Crystal & Symmetry & Case & Theory & Result \\
\hline
Sr2Mn2CmO7 & I4/mmm & - & HSE & calculated bandgap E_g for a single spin orientation 3.77 eV \\
BaInVF6 & P3m1 & - & HSE & calculated minimum direct energy gap 3.30 eV \\
CaIrGe & Pnma & - & r²SCAN & size of the Ge NMR quadrupolar coupling C_Q 25.3 MHz; highest ν_NQR(Ge) 4.16 MHz \\
Pb2Cu3B4O11 & #13 & - & r²SCAN & formation energy -1.80 eV/atom \\
SrLa2MgRu & P4/mmm & - & r²SCAN & ħω_p 2.61 eV; v_F,rms 3.78 ×10⁵ m/s; λ × ρ_0 29.6 ×10⁻¹⁶ Ω m²; ħω_p,min 2.61 eV; maximum plasma frequency 2.62 eV; figure of merit ρλ along the optimal transport axis 27.5 ×10⁻¹⁶ Ω m² \\
Y2ScZrBi4 & #10 & - & r²SCAN+rVV10 & Re(ε) at 633 nm 10; imaginary part of the relative permittivity at 633 nm 17 \\
C24H24Cl6Cu2N4O8 & #2 & - & r²SCAN+rVV10 & average Bader volume per N atom 13.4 Å3; average Bader volume per H atom 6.1 Å3; average Bader volume per Cu atom 9.3 Å3; average Bader volume per C atom 9.3 Å3; average Bader volume per O atom 14.8 Å3; average Bader volume per Cl atom 30.3 Å3 \\
Ag4SiP8 & #88 & - & r²SCAN & distance to the convex hull 7 meV per atom; cohesive energy per atom 3.40 eV/atom; density 4.77 g/cm^3 \\
Co5Ni2Rh & Pmmn & - & r²SCAN & occupation n_3d per Co atom 7.7; centre of gravity of the occupied Co 3d states with respect to the Fermi energy -2.78 eV; occupation n_3d per Ni atom 8.8; centre of gravity of the occupied Ni 3d states with respect to the Fermi energy -2.33 eV; occupation n_4d per Rh atom 8.4; centre of gravity of the occupied Rh 4d states with respect to the Fermi energy -3.35 eV \\
Pd2Ag5Au4 & #10 & - & r²SCAN & density of states at the Fermi energy 0.29 per eV per atom \\
Y3AgGa12 & #123 & - & r²SCAN & partial DOS of Y 4d states at E_F per eV and Y atom 0.39; partial DOS of Ag 4d states at E_F per eV and Ag atom 0.057; partial DOS of Ga 4s states at E_F per eV and Ga atom 0.080; partial DOS of Ga 4p states at E_F per eV and Ga atom 0.21 \\
MgFeRhIr & F-43m & 193Ir Mössbauer spectrum & r²SCAN & Ir isomer shift δ (vs. Ir metal) -0.01 mm/s; Ir quadrupole splitting 0.00 mm/s \\
SrLaAgSe3 & #62 & - & r²SCAN+rVV10 & average Bader volume per Ag atom 20.9 Å3; average Bader volume per Sr atom 20.0 Å3; average Bader volume per La atom 21.5 Å3; average Bader volume per Se atom 33.8 Å3 \\
MgAu8Zn2 & #12 & - & r²SCAN & worst-axis resistivity scaling figure of merit ρ_0 × λ 14.6 ×10⁻¹⁶ Ω m² \\
TlPbIrO4 & Imma & - & r²SCAN & volume 16.0 A^3/atom \\
Lu2Pd2Pb & #127 & - & r²SCAN & principal EFG component V_zz at the Lu site 16.2 ×10²¹ V/m²; electric field gradient asymmetry η at the lutetium nucleus 0.48; size of the Lu NMR quadrupolar coupling C_Q 1371 MHz; highest ν_NQR(Lu) 287 MHz; principal EFG component V_zz at the Pd site 10.3 ×10²¹ V/m²; electric field gradient asymmetry η at the palladium nucleus 0.54 \\
CsNa2Si17 & #227 & - & r²SCAN & formation energy -0.05 eV/atom \\
HfAg2Zn3 & #123 & - & r²SCAN & average Bader volume per Hf atom 16.6 Å3; average Bader volume per Ag atom 18.0 Å3; average Bader volume per Zn atom 15.0 Å3 \\
RhZn6 & #65 & - & r²SCAN & principal EFG component V_zz at the Rh site 5.13 ×10²¹ V/m²; electric field gradient asymmetry η at the rhodium nucleus 0.12 \\
Fr3OsO4 & #139 & - & r²SCAN & saturation magnetisation μ_0M_s 0.059 T \\
Y6GaBi2 & #189 & - & r²SCAN+rVV10 & worst-axis resistivity scaling figure of merit ρ_0 × λ 71.1 ×10⁻¹⁶ Ω m²; current spin polarisation P 8 % \\
Ti5MoRh4 & #123 & - & r²SCAN & reflectance dip wavelength 450 nm; reflectivity at the bottom of the spectral dip 47 % \\
Gd2MgPtO6 & #14 & - & r²SCAN & volume 11.8 A^3/atom \\
La2Au3Zn4Sn & #115 & - & r²SCAN & density of states at the Fermi level with spin-orbit coupling 0.59 per eV per atom \\